First-principles data

## Ti2In3 (P4/m), (110) surface, 9.5 Å film
DFT (PBEsol) results
E_surf: 1.40 J m⁻²

## pyrite PtN2, Pb-for-Pt substitution, 1 out of 16
DFT (PBEsol) results
substitutional energy: 3.04 eV

## Co2NiAl5 (100) surface (I4mm, No. 107), thickness t = 9.9 Å
r2SCAN meta-GGA results
nearest-neighbor distance averaged over all atoms: 2.433 angstrom
separation of the film's two opposite outermost atomic planes: 8.557 angstrom
shortest interatomic distance d_min: 2.332 angstrom

## Fe4Co3Pd (110) surface (I41/amd, No. 141), thickness t = 6.1 Å
PET-OMat-S (machine-learned potential) results
E_surf: 1.98 J m⁻²

## LaInAl (Pnma)
HSEsol results
density of states within about 0.4 eV of the Fermi energy: 0.558 states/eV per atom

## HfZnGa6 (P4/mmm, No. 123), neutral Hf monovacancy, supercell of 32 atoms
HSE06 hybrid DFT results
density of states within about 0.4 eV of the Fermi energy: 0.335 states/eV per atom

## CaNiPN, (100) film, about 7 Å thick (on the ordered crystal's own axes), with Ba for the outermost Ca
HSE06 hybrid DFT results
remark: doubtful: this k-mesh is coarse for a metal
E_vac − E_F: 2.26 eV

## monazite-type BiPO4 (P21/c, No. 14), Si-for-P substitution, 1 out of 4
DFT (PBEsol) results
remark: doubtful: the moment doesn't fit the electron count, so bands are partly filled on this k-mesh
total magnetic moment per cell: 0.852 μ_B
largest atomic spin magnetic moment: 0.144 μ_B

## Be2Si2AsP3 (C2, No. 5)
r2SCAN meta-GGA results
cell volume per atom: 17.2 Å³/atom

## Mo6SnSe8 (R-3), Ga substituting for Sn, 1 in 4
DFT-LDA results
remark: doubtful: it includes the strain energy of another functional's geometry
substitutional energy: 0.10 eV

## Fe15Pd (Pm-3m), neutral Fe vacancy (site 4 of 4), 32-atom cell
r2SCAN meta-GGA results
density of states within about 0.4 eV of the Fermi energy: 0.647 states/eV per atom
spin polarization near the Fermi level: -61.03 %
total magnetic moment per cell: 79.6 μ_B
largest atomic spin magnetic moment: 2.990 μ_B

## V7Ge (100) surface (I4/mmm, No. 139), thickness t = 4.2 Å
HSE06 hybrid DFT results
density of states within about 0.2 eV of the Fermi energy: 0.542 states/eV per atom